First-principles data

bilayer of H-WSeTe (Te-W-Se from the bottom) on H-WSeTe (Se-W-Te from the bottom) in AbA BaB stacking, site letters run upward through the stack, cations lowercase and anions uppercase by rev-vdW-DF2 with spin-orbit coupling (remark: not checked against measurements) → VBM at K relative to the vacuum level above -5.274 eV, layer 1 character of the valence-band maximum (bottom layer = 1) 50 %, layer 2 character of the valence-band maximum (bottom layer = 1) 50 %, conduction-band minimum (CBM) located 0.58 of the way from Γ to K, measured from the upper-surface vacuum level -4.314 eV, layer 1 character of the conduction-band minimum (bottom layer = 1) 50 %, layer 2 character of the conduction-band minimum (bottom layer = 1) 50 %
substoichiometric polar Pca2_1 Hf0.5Zr0.5O2 with uncompensated oxygen vacancies occupying 3.12% of the O sublattice, (001) epitaxial film, biaxial strain of -2%, alloy modelled by one Hf16Zr16O62 SQS, spatially uniform switching via a tetragonal structure by DFT-PBEsol (remark: the same calculation in r2SCAN+rVV10 missed its lab check; real films switch at far lower fields) → forward intrinsic coercive field (maximum-slope estimate from the switching path) 15.2 MV/cm, E_c,int from the path's maximum slope, backward direction 14.8 MV/cm
aqueous-phase reaction of NH3 with Si(SiH3)2(OH)-SiH3 (Si cluster model) that breaks the Si-Si bond, microsolvated by 3 extra waters, 1 mol/L etchant, associative route by DLPNO-CCSD(T)/CBS//B3LYP-D4 plus ωB97M-V/SMD solvation (remark: this method missed its lab check) → free energy of the pre-reaction complex with respect to the isolated reactants at 25 °C 21.8 kJ mol⁻¹, ΔG of the first intermediate (adduct) vs. separated reactants at 25 °C 63.3 kJ mol⁻¹, relative free energy of the bond-cleaved second intermediate bearing a new group on its center (25 °C, sum of isolated reactants set to zero) 118.0 kJ mol⁻¹, Gibbs free energy of TS3 (H transfer) relative to the separated reactants at 25 °C 117.3 kJ mol⁻¹, G_rel of the product complex (25 °C, reference: infinitely separated reactants) -23.6 kJ mol⁻¹
perovskite (SrZrO3)_8 cell with 1 H inserted interstitially and In occupying 1 of the Zr positions, minimum-energy configuration among those sampled, fully optimized, P1 symmetry, a ≤ b ≤ c in pseudocubic notation, monodomain, clamped-cell response at 0 K by DFT-PBEsol (remark: the same calculation in r2SCAN+rVV10 missed its lab check; the cell is polar, so this may be a frozen ferroelectric's response) → orientationally averaged static dielectric constant 33.2, static dielectric tensor component ε_aa 28.8, static dielectric constant along b 30.8, static relative permittivity along the c axis 40.0